First-principles data

Q: What does transition-state theory on ωB97M(2)//PBE0-D3(BJ) with Lindemann falloff give for the gas-phase reaction Al(CH3)2Cl → Al(CH2)Cl + CH4 (remark: the same calculation in ωB97M-V missed its lab check on main-group rates)?
A: The log10 k (s⁻¹) at 300 °C in 100 Pa N₂ is -19.0.

Q: What does scalar-relativistic PBE0 give for an isolated pair of neutral Ir and Hg atoms (lowest electronic state found, head-on collision, by centre-of-mass energy) (remark: not checked against measurements; lacks spin-orbit coupling, which matters here)?
A: The classical turning point at 1 eV is 2.183 Å, the classical turning point at 3 eV is 2.034 Å, the classical turning point at 10 eV is 1.812 Å, the classical turning point at 30 eV is 1.566 Å and the classical turning point at 100 eV is 1.284 Å.

Task: estimate the RPBE//PBE0-D3(BJ) result for the gas-phase reaction Rh(EtCp)(chd) → Rh(cyclo[CH2CHCHCHCHCH]) + EtCpH (EtCpH: 1-ethylcyclopentadiene, chd: 1,3-cyclohexadiene) (remark: not checked against measurements; a ground state's spin is unsure).
Answer: ΔrH(298 K) 264.5 kJ mol⁻¹

Task: estimate the PBEsol result for nonpolar orthorhombic Pbcn HfO₂ co-doped with 6.25 cat.% Gd and 3.12 cat.% Ce and charge-compensated by vacancies on 1.56% of the oxygen sites (relaxed lattice parameters and positions (zero stress), one Hf₂₉Gd₂CeO₆₃ SQS, no configurational averaging) (remark: not checked against measurements).
Answer: smallest of the three pseudocubic lattice parameters 4.980 Å, intermediate pseudocubic lattice parameter 5.217 Å and long-axis lattice parameter of the pseudocubic cell 5.666 Å

Task: estimate the HSE06 on r2SCAN geometries result for an O atom (bonded to 2 In and 1 Zn; to 3 In and 1 Zn without the defect; 2.70 Å from the defect) at an O vacancy holding two H (charge 0; as two H on metals; the missing O was bonded to 1 In, 1 Ga and 2 Zn; nearest metals Zn at 1.9 Å, Ga at 1.9 Å, Zn at 2.2 Å, In at 2.8 Å and Ga at 3.4 Å) in a-InGaZnO (In:Ga:Zn = 3:1:2) (remark: such values missed their lab check; a learned potential made the glass).
Answer: ¹⁷O C_Q 5.98 MHz

Q: What does DLPNO-CCSD(T)/CBS//B3LYP-D4 plus ωB97M-V/SMD solvation with no outer waters give for the aqueous-phase conversion of [TeOF₃(OH)₂]⁻ to [TeOF₄(OH)]⁻ by HF with release of H₂O (remark: not checked against measurements, and ωB97M-V/SMD's mean absolute error on binding constants is 8.1 log units)?
A: The decadic logarithm of Keq at 25 °C is 3.2.

Task: estimate the ωB97M-V//ωB97X-D3(BJ) result for the gas-phase dissociative ionization e⁻ + PEt3 → PEt2 + C2H5⁺ + 2 e⁻ (remark: not checked against measurements).
Answer: thermochemical reaction threshold ΔE(0 K) 11.03 eV

Task: estimate the ωB97M-V/SMD//B3LYP-D4 with no outer waters result for [RuF₄(H₂O)₂]2- in aqueous media (geometry: octahedral, multiplicity: 1).
Answer: IAO partial charge of Ru 1.00 e, average IAO charge per F ligand -0.80 e, mean q_IAO per H₂O ligand 0.09 e and max q_IAO(H) 0.421 e

Task: estimate the r2SCAN ΔSCF on r2SCAN+rVV10 geometries result for a Cl atom (bonded to Ti; accepting an H bond from O; one of 3 alike) of intact adsorbed TiCl4 on amorphous InGaZnO4 with 6.9 OH per nm² (coverage 0.86 per nm²) (remark: its lab check passed, but had no case like this; one small patch, and a learned potential made the glass; the surface is metastable, as it has a lower form; a bond of the surface opens).
Answer: binding energy Eb of the chlorine 2p3/2 level with respect to the vacuum level of the surface without adsorbates (calibrated to one measured line) 203.50 eV

Task: estimate the HSE06 result for a trivalent carbon defect bonded to three silicon atoms near the interface of SiO₂ on the polar faces of 4H-SiC (1.0 Å deep in 4H-SiC, interface 2, C-face (0001̄) 4H-SiC/SiO₂) (remark: one site in one model; one charge is only metastable; this method failed its lab check).
Answer: position of the +1/0 charge transition level relative to the valence-band maximum of 4H-SiC -0.19 eV, energy of the 4H-SiC CBM above the +1/0 transition level 3.33 eV, Et − Ev (+1/0), a-SiO₂ 2.17 eV and conduction band minimum of amorphous SiO₂ minus the (+1/0) charge transition level 5.30 eV

Q: What does PBEsol on r2SCAN+rVV10 geometries give for a free-standing wurtzite (P6_3mc) GaN(112̄0) slab with 10 cation layers (H₂O coverage of 3 per 29 Å² on each side) (remark: not checked against measurements; some molecules are loosely bound and turn easily; sensitive to the arrangement of H)?
A: The absolute vacuum-level difference between the two surfaces is 0.12 eV.

Q: What does ωB97X-D3(BJ) give for gaseous Co(CO)(NO)(N2) (name: carbonyl(dinitrogen)(nitrosyl)cobalt)?
A: The Hirshfeld atomic charge of Co is 0.12 e, the total Hirshfeld charge of the carbon monoxide ligand is -0.01 e, the Hirshfeld charge on the nitrosyl ligand is -0.20 e and the Hirshfeld charge on the dinitrogen ligand is 0.10 e.

Task: estimate the r²SCAN result for Ta in Im3̄m (relaxed [111] tensile loading at a fixed hydrostatic pressure of 4 GPa, with the pressurized crystal as the stress and strain reference).
Answer: strain enthalpy at 1% tensile strain 1.1 meV per atom, strain enthalpy at 2.5% tensile strain 7.1 meV per atom, strain enthalpy at 5% tensile strain 27.6 meV per atom, strain enthalpy at 7.5% tensile strain 58.1 meV per atom and strain enthalpy at 8.8% tensile strain 74.8 meV per atom

Task: estimate the ωB97M-V//r2SCAN+rVV10 result for the reaction Hf(NEtMe)4 → Hf(NEtMe)3* + NEtMe* (dissociative adsorption) on bare beta-Si₃N₄(0001) (1.50 nm² surface cell) (remark: r2SCAN+rVV10 missed its lab check on barriers).
Answer: Ea from the adsorbed state 1.10 eV and transition state energy with respect to the isolated reactants -5.31 eV

Q: What does RPBE ΔSCF on r2SCAN+rVV10 geometries give for an Al atom (in C2H6Al; bonded to 2 C, and to 2 Ru of the surface) of reacted AlHMe2 (split into C2H6Al (on Ru) and H (on Ru)) on clean RuAl(110) slab (adsorbate coverage of 1.00 per nm²) (remark: its lab check passed, but had no case like this; other products may be lower)?
A: The Al 2p3/2 binding energy shift relative to the substrate peak is 0.97 eV.

Q: What does PBEsol ΔSCF on r2SCAN+rVV10 geometries give for a C atom (in C9H24HfN3; bonded to 2 H, N and C; one of 3 alike) of the adsorbed product of the step Hf(NEtMe)4 → Hf(NEtMe)3* + NEtMe* on pristine p(2×2)-reconstructed Ge(100) with buckled dimers (adsorbate coverage of 0.78 per nm²) (remark: not checked against measurements; the product may have lower forms)?
A: The C 1s chemical shift referenced to the carbon atom bonded to 2 H, N and C in the free tetrakis(ethylmethylamido)hafnium molecule is -0.14 eV.

Q: What does ωB97M-V//ωB97X-D3(BJ) give for gaseous TiI4 (name: titanium tetraiodide) (remark: not checked against measurements)?
A: The IE_ad is 9.19 eV.

Q: What does ωB97M-V/SMD//B3LYP-D4 give for the aqueous-phase Ge–Ge cleavage reaction of Ge(GeH₃)(OH)₂-GeH₃ (a cluster model for Ge) with HCl (with 3 extra waters treated explicitly, 1 mol L⁻¹ preassembled etchant, direct pathway involving no adduct) (remark: this method missed its lab check; ωB97M-V's barriers for Ge and SiGe are far above those from measured etch rates)?
A: The electronic part (gas phase) of the Gibbs activation barrier at 25 °C is 121.9 kJ mol⁻¹, the solvation contribution to the Gibbs free energy of activation (implicit solvent, 25 °C) is 2.4 kJ mol⁻¹, the ΔZPVE term in ΔG‡ (25 °C) is -3.2 kJ mol⁻¹, the thermal enthalpy contribution to the Gibbs free energy of activation at 25 °C is -6.7 kJ mol⁻¹ and the entropic contribution (−TΔS‡) to the Gibbs free energy of activation at 25 °C is 15.0 kJ mol⁻¹.

Task: estimate the LAK on r2SCAN geometries result for a Zn atom (bonded to 4 O; 3.58 Å from the defect) at an O vacancy holding one H (charge -1; as H on metal; the missing O was bonded to 2 In, 1 Ga and 1 Zn; nearest metals Ga at 2.0 Å, In at 2.2 Å, In at 2.2 Å, Zn at 2.3 Å and In at 3.4 Å) in amorphous In-Ga-Zn oxide (In:Ga:Zn = 5:1:3) (remark: such values missed their lab check; a learned potential made the glass; it may ionize in a larger cell; metals trap two of the electrons, and in HSE06 such forms are almost never as stable as charge +1).
Answer: C_Q (e²qQ/h) of ⁶⁷Zn 29.1 MHz

Q: What does ωB97M-V//ωB97X-D3(BJ) give for the gas-phase dissociative ionization e⁻ + PCl2(NEtMe) → PCl2⁺ + NEtMe + 2 e⁻ (remark: not checked against measurements)?
A: The thermochemical reaction threshold ΔE(0 K) is 11.61 eV.

Task: estimate the HSE06 on r2SCAN+rVV10 geometries result for polar orthorhombic (Pca21) Hf₀.₅Zr₀.₅O₂ with Ti on 6.25% of the cation sites (+1% biaxially strained (111) film, disorder represented by a single Hf₁₅Zr₁₅Ti₂O₆₄ SQS, concerted polarization flip, polar and spacer layers exchanging roles) (remark: another path to the same state is lower).
Answer: calculated bandgap (at the transition state) 5.13 eV

Q: What does PBEsol + Boltzmann transport with a constant relaxation time give for LaIrAs in I41md (r2SCAN structure) (remark: the same calculation in r2SCAN missed its lab check on Hall coefficients for a constant mean free path; a component's sign depends on the scattering that is assumed)?
A: The ordinary RH (B ∥ a, B → 0, 295 K) is 2.46 ×10⁻¹⁰ m³/C, the initial slope dρ_H/dB of the ordinary Hall resistivity at 295 K for B ∥ c (negative if electron-like) is -0.982 ×10⁻¹⁰ m³/C and the orientation-averaged normal Hall coefficient at 295 K (low field, negative for n-type conduction) is 1.31 ×10⁻¹⁰ m³/C.

Q: What does PBEsol give for substitutional silver in fcc Pt (remark: this method missed its lab check)?
A: The isotropic elastic dipole (positive for lattice expansion) is 1.8 eV.

Q: What does transition-state theory on ωB97M-V//r2SCAN+rVV10 give for the reaction [C7H17NO2Si]H* + HfCl4 → [C7H17NO2Si]HfCl3* + HCl at a full inhibitor layer of (3-aminopropyl)triethoxysilane (bound by APTES + H* → SiC7H18NO2* + C2H6O; 1.4 per nm²) on a-SiO₂ (4.1 OH/nm²) (at a gas pressure of 10 Pa, in a 1.45 nm² simulation cell) (remark: not checked against measurements; from a constrained structure, not a true saddle; one patch of a glass that a learned potential made; the products lie above the transition state; the slab has a lower form; with estimated vibrations)?
A: The log k (base 10, k in s⁻¹) for the surface reaction from the adsorbed state at 250 °C is -0.5.

Q: What does harmonic transition-state theory on r2SCAN+rVV10//rev-vdW-DF2 give for H₂O* + O* → 2 OH* on the Mo(111) surface (remark: the same calculation in rev-vdW-DF2 missed its lab check on barriers)?
A: The log10 kb (s⁻¹ per site, unit coverages) at 300 °C is 8.7.

Q: What does r²SCAN give for an added carbon atom in amorphous Ta₃₆Si₁₄N₅₀ (results from individual cells averaged) (remark: not checked against measurements; the glass itself settled at a site, which makes this unsure; a learned potential made the glass)?
A: The zero-point correction to the activation energy of diffusion is -0.02 eV.

Task: estimate the PBEsol + Boltzmann transport with a constant mean free path result for NaBa₂O in Cmme (r2SCAN-relaxed structure, a < c < b) (remark: the same calculation in r2SCAN missed its lab check; without dispersion, so weakly bound layers or chains may lie too far apart).
Answer: ordinary RH (B ∥ a, B → 0, 295 K) 6.63 ×10⁻¹⁰ m³/C, ordinary Hall coefficient for B ∥ b and ωcτ ≪ 1 at 295 K (RH < 0 for electrons) -9.01 ×10⁻¹⁰ m³/C, initial slope dρ_H/dB of the ordinary Hall resistivity at 295 K for B ∥ c (negative if electron-like) -5.27 ×10⁻¹⁰ m³/C and orientation-averaged normal Hall coefficient at 295 K (low field, negative for n-type conduction) -2.55 ×10⁻¹⁰ m³/C

Task: estimate the transition-state theory on HSE06-D3(BJ)//r2SCAN+rVV10 result for the reaction OH* + FC6H4NH2 → C6H5FN* + H2O on a-HfO₂ (6.7 OH/nm²) (at a gas pressure of 10 Pa, in a 1.19 nm² simulation cell) (remark: r2SCAN+rVV10 missed its lab check on sticking probabilities; a lower path may exist; one patch of a glass that a learned potential made).
Answer: activation energy for reaction out of the adsorbed state from the Arrhenius equation at 250 °C 0.96 eV, log k (base 10, k in s⁻¹) for the surface reaction from the adsorbed state at 250 °C 3.8, log10 of the reverse rate constant in s⁻¹ at 250 °C 13.0 and lg of the reactive collision probability at the surface at 250 °C -4.7

Task: estimate the r2SCAN+rVV10 result for a Pca2_1 Hf₀.₅Zr₀.₅O₂ (111) slab in vacuum (5 cation layers) (polar axis c, Hf and Zr in alternate planes, at +1.5% biaxial strain, with 1 × (OH⁻ added on the positive face and H⁺ added on the negative face) per 47 Å² cell) (remark: not checked against measurements).
Answer: polar displacement in the middle of the film as a fraction of the bulk value, along the bulk displacement direction 106 %, abs. IP polar displacement, cations vs. anions, film center 0.236 Å and polar shift of the cation sublattice against the anion sublattice at the slab center, toward the positive face 0.168 Å

Task: estimate the LAK on r2SCAN geometries result for an In atom (with a share of the trapped electrons; neighbours O at 2.21, 2.21 and 2.26 Å; nearest metal In at 3.15 Å; 3.88 Å from the defect) at interstitial H (charge -1; as a hydroxyl; nearest metals In at 2.6 Å, In at 2.6 Å, In at 2.8 Å, Zn at 3.1 Å and In at 3.2 Å) in a-InGaZnO (In:Ga:Zn = 2:2:1) (remark: such values missed their lab check, which had only other elements; a learned potential made the glass; metals trap two of the electrons, and in HSE06 such forms are almost never as stable as charge +1; includes a lasting rearrangement of the glass; the sign means little, as η is near 1).
Answer: ¹¹⁵In quadrupolar coupling constant C_Q -238 MHz and η (EFG) 0.85

Task: estimate the HSE06 on r2SCAN geometries result for an O atom (bonded to 2 In and 1 Zn; 3.19 Å from the defect) at an O vacancy holding one H (charge +1; as H on metal; the missing O was bonded to 1 Ga and 3 Zn; nearest metals Ga at 1.7 Å, Zn at 2.1 Å, Zn at 2.4 Å, Zn at 2.8 Å and Zn at 3.3 Å) in a-InGaZnO (In:Ga:Zn = 1:3:6) (remark: such values missed their lab check; a learned potential made the glass).
Answer: ¹⁷O C_Q 6.20 MHz

Task: estimate the ωB97X-D3(BJ) result for gaseous GaCl2(NMe3) (name: dichloro(trimethylamine)gallium).
Answer: center–ligand internuclear distance R(Ga–Cl) 2.203 Å, Ga–N distance 2.119 Å, Cl–Ga–Cl valence angle 113 degrees and θ_Cl-Ga-N 99 degrees